Calculated properties

CH3CH(CH3)CHC(CH3)CH3 adsorbed on Ru(10-11) by rev-vdW-DF2 (remark: this method missed its lab check) => adsorption energy (negative values indicate binding) -1.50 eV, formation energy with CH4(g) and H2(g) as reference states 3.57 eV
Rh(EtCp)(cod) adsorbed on Rh(211), cod: 1,5-cyclooctadiene by optB88-vdW//rev-vdW-DF2 (remark: the same calculation in rev-vdW-DF2 missed its lab check; some starts fell apart, so it may be short-lived) => adsorption energy (negative values indicate binding) -3.16 eV, formation energy referenced to solid Rh and gas-phase CH4 and H2 11.82 eV
AlMe3 adsorbed on β-Si3N4(0001) with 6.0 Si-H and 6.0 NH per nm², undissociated, 0.67 molecules/nm² by RPBE-D3//r2SCAN+rVV10 (remark: not checked against measurements; counts from the monomer, though the vapour can be largely dimers) => E_ads (negative for stable adsorption) -0.90 eV
SiBr2 adsorbed on Mo(110) by RPBE//rev-vdW-DF2 (remark: the same calculation in rev-vdW-DF2 missed its lab check; some starts fell apart, so it may be short-lived) => adsorption energy (negative values indicate binding) -2.40 eV, E_form (ref. HBr(g), SiH4(g), H2(g)) -2.53 eV
SiMe4 adsorbed on TiN(111), with a full layer of O in the places of the next N, and H on one O in three, coverage 1.08 per nm², intact by vdW-DF2 (remark: not checked against measurements; an idealized termination) => E_ads (negative for stable adsorption) -0.47 eV
SiH3(NMe2) adsorbed on bare α-quartz SiO2(0001), closed by siloxane bridges, coverage 0.70 per nm², intact by rev-vdW-DF2//r2SCAN+rVV10 (remark: not checked against measurements) => E_ads (negative for stable adsorption) -0.39 eV
hexafluoroacetylacetone (enol) adsorbed on chlorinated monoclinic HfO2(-111), with 2.3 terminal Cl and 6.9 bridging Cl per nm², coverage 0.76 per nm², intact by ωB97M-V//r2SCAN+rVV10 (remark: not checked against measurements) => E_ads (negative for stable adsorption) -0.62 eV
(CH3)2AlCl adsorbed on the Ge(111) surface with each topmost Ge bonded to a single H, undissociated, 0.80 molecules/nm² by RPBE-D3//r2SCAN+rVV10 (remark: not checked against measurements; counts from the monomer, though the vapour can be largely dimers) => E_ads (negative for stable adsorption) -0.51 eV
ZrCl4 on the bare (001) surface of TiSi2 in the C54 structure, undissociated, 0.64 molecules/nm² by r2SCAN+rVV10 (remark: not checked against measurements; partly dissociated, with a bond stretched by over 18%; the thin slab distorts; the surface is metastable, as it has a lower form) => E_ads (negative for stable adsorption) -4.02 eV
C2H6 adsorbed on amorphous Al2O3 with 7.2 OH per nm², coverage 0.90 per nm², intact by HSE06-D3//r2SCAN+rVV10 (remark: not checked against measurements; one small patch, and a learned potential made the glass; the surface is metastable, as it has a lower form) => E_ads (negative for stable adsorption) -0.35 eV
SiMe3(NEt2) adsorbed on Si0.5Ge0.5(100)-(2×1), with one H on each dimer atom, coverage 0.82 per nm², intact by r2SCAN+rVV10 (remark: not checked against measurements; one random arrangement of the alloy) => E_ads (negative for stable adsorption) -0.57 eV
ScBr3 adsorbed on Al/Sc-terminated Al3Sc(111) by r2SCAN+rVV10//rev-vdW-DF2 (remark: the same calculation in rev-vdW-DF2 missed its lab check) => adsorption energy (negative values indicate binding) -3.36 eV, formation energy referenced to solid Sc and gas-phase HBr and H2 -8.00 eV
EtSH adsorbed on hydroxylated hexagonal La2O3(0001), with 10.0 OH per nm², undissociated, 0.83 molecules/nm² by rev-vdW-DF2//r2SCAN+rVV10 (remark: not checked against measurements; one of several forms of this termination; the surface is metastable, as it has a lower form; at best metastable, as a reacted form is lower in r2SCAN+rVV10) => E_ads (negative for stable adsorption) -0.52 eV
clean monoclinic ZrO2(-111) substrate after B2H6 adsorption, undissociated, 0.75 molecules/nm² by HSE06-D3//r2SCAN+rVV10 (remark: not checked against measurements; at best metastable, as a reacted form is lower in r2SCAN+rVV10) => E_ads (negative for stable adsorption) -0.64 eV
Ru(EtCp)2 adsorbed on Al-terminated RuAl(100) by r2SCAN+rVV10//rev-vdW-DF2 (remark: the same calculation in rev-vdW-DF2 missed its lab check) => adsorption energy (negative values indicate binding) -0.79 eV, formation energy referenced to solid Ru and gas-phase CH4 and H2 15.06 eV
hexafluoroacetylacetone (enol) adsorbed on bare Si(100), with buckled dimers (p(2×2)), coverage 0.85 per nm², intact by ωB97M-V//r2SCAN+rVV10 (remark: the same calculation in r2SCAN+rVV10 missed its lab check) => E_ads (negative for stable adsorption) -3.53 eV